Simulation summary

1. Re2O4Cl5 (P1), +1.5% biaxial strain in the (001) plane: DFT (PBEsol) net magnetic moment 0.09 μB per atom
2. VSnS2Se2, sheet, +0.75% uniaxial strain in its plane, at right angles to a shortest lattice vector: AM05 net magnetic moment 0.13 μB per atom